Computed values

α-aluminum oxide, at 7.5 GPa / DFT-PBEsol / density: 4.070 g/cm³ / mean distance to the nearest neighbour: 1.844 Å / shortest distance from Al to another atom: 1.844 Å; vs experiment: Al2O3 (hexagonal, R-3c) at ambient pressure: density 3970 kg/m³
cubic ordered Cd₀.₅Zn₀.₅Al₂O₄ in F-43m, No. 216 / DFT-PBE / density: 4.742 g/cm³ / mean distance to the nearest neighbour: 1.958 Å / lattice constant a: 8.337 Å / mean distance from the Al site to its 6 nearest neighbours: 1.949 Å
hexagonal ordered Mg₀.₅Hg₀.₅Se in P-6m2, No. 187 / PBE+D3(BJ) / density: 5.432 g/cm³ / mean distance to the nearest neighbour: 2.623 Å / lattice constant a: 4.329 Å / lattice constant c: 14.43 Å / mean distance from the Mg site to its 3 nearest neighbours: 2.614 Å
trigonal CdHgAsI in P3m1, No. 156 / PBE+D3(BJ) / density: 6.288 g/cm³ / mean distance to the nearest neighbour: 2.696 Å / lattice constant a: 4.521 Å / lattice constant c: 7.680 Å / mean distance from the I site to its 3 nearest neighbours: 3.024 Å
cubic Hg₃GaN in Pm-3m, No. 221 / DFT-PBEsol / density: 11.07 g/cm³ / mean distance to the nearest neighbour: 2.537 Å / lattice constant a: 4.686 Å / mean distance from the Hg site to its 2 nearest neighbours: 2.343 Å
rhombohedral NiAl (nickel monoaluminide) in R-3m, No. 166 / DFT-PBEsol / density: 5.833 g/cm³ / mean distance to the nearest neighbour: 2.482 Å / lattice constant a: 2.700 Å / lattice constant c: 11.59 Å / mean distance from the Ni site to its 12 nearest neighbours: 2.591 Å; vs experiment: NiAl (B2, Pm-3m): density 5.98 g/cm³
orthorhombic ordered Si₀.₂₅Ge₀.₇₅O₂ in Pmmm, No. 47 / DFT-PBE / density: 5.613 g/cm³ / mean distance to the nearest neighbour: 1.858 Å
cubic Mn₃Ni in Pm-3m, No. 221 / DFT-PBEsol (remark: doubtful) / density: 9.049 g/cm³ / mean distance to the nearest neighbour: 2.439 Å / lattice constant a: 3.449 Å / mean distance from the Mn site to its 12 nearest neighbours: 2.439 Å
monoclinic ordered Zr₀.₂₅Hf₀.₇₅O₂ in Cm, No. 8 / DFT-PBE / density: 7.074 g/cm³ / mean distance to the nearest neighbour: 2.003 Å / lattice constant a: 13.22 Å / lattice constant b: 3.985 Å / lattice constant c: 7.037 Å / β of the conventional cell: 107.2 °
trigonal NbMoS₃Se in P3m1, No. 156 / PBE+D3(BJ) / density: 5.447 g/cm³ / mean distance to the nearest neighbour: 2.453 Å / lattice constant a: 3.257 Å / lattice constant c: 12.08 Å / mean distance from the Mo site to its 6 nearest neighbours: 2.471 Å
Ta3Se2 in Aem2 / DFT-PBE / density: 9.603 g/cm³ / mean distance to the nearest neighbour: 2.599 Å / lattice constant a: 7.608 Å / lattice constant b: 22.47 Å / lattice constant c: 5.671 Å / mean distance from the Se site to its first shell of neighbours: 2.627 Å
tetragonal Sr₂TiSnO₆ in P4/mmm, No. 123 / DFT-PBE / density: 5.562 g/cm³ / mean distance to the nearest neighbour: 2.155 Å / lattice constant a: 5.687 Å / lattice constant c: 4.041 Å / mean distance from the Sr site to its 8 nearest neighbours: 2.847 Å